Formula & Case & Theory & Remark & Result \\
\hline
thermal ALD of MoSi2 on Si-terminated hexagonal MoSi2(10-11) from MoO2Cl2, then SiH4, then H2 & doses: 10 Pa for 2 s then 100 Pa for 10 s then 100 Pa for 10 s, with 5 s purges & a mean-field microkinetic model on RPBE//rev-vdW-DF2 (worse than guessing on published processes) & this model missed its lab check; some by-products' volatility is assumed; saturation is unsure, as dense layers rebuild the surface; no growth of MoSi2, with solid SiO2 favoured; that may be false, as this functional puts deposition too far uphill & net GPC (Mo, 100 °C) 0.00 atoms/nm²; net GPC (Si, 100 °C) 0.00 atoms/nm² \\
thermal Mo ALD on Mo(111) with Mo((CH$_3$)$_3$CN)2(N(CH$_3$)$_2$)2 as the precursor and then N$_2$H$_4$ as the co-reactant & doses: 10 Pa for 2 s then 100 Pa for 10 s, with 5 s purges & a mean-field microkinetic model on r2SCAN+rVV10//rev-vdW-DF2 (worse than guessing on published processes) & this model missed its lab check; the model has no sink for the precursor's carbon, so any that stays limits growth; saturation is unsure, as dense layers rebuild the surface; no growth of Mo, with solid C favoured; that may be false, as this functional puts deposition too far uphill & net GPC (Mo, 100 °C) 0.00 atoms/nm²; net GPC (Mo, 200 °C) 0.00 atoms/nm² \\
thermal ALD of Mo3Si on Si-terminated Mo3Si(110) from Mo(CO)6, then SiH2Cl2 & doses: 10 Pa for 2 s then 100 Pa for 10 s, with 5 s purges & a mean-field microkinetic model on rev-vdW-DF2 (worse than guessing on published processes) & this model missed its lab check; growth from the precursor alone may be false; the model has no sink for the precursor's carbon, so any that stays limits growth; no growth of Mo3Si; that may be false, as this functional puts deposition too far uphill & net GPC (Mo, 100 °C) 0.00 atoms/nm²; net GPC (Si, 100 °C) 0.00 atoms/nm²; net GPC (Mo, 200 °C) 0.00 atoms/nm²; net GPC (Si, 200 °C) 0.00 atoms/nm²; net GPC (Mo, 300 °C) 0.0050 atoms/nm²; net GPC (Si, 300 °C) 0.010 atoms/nm² \\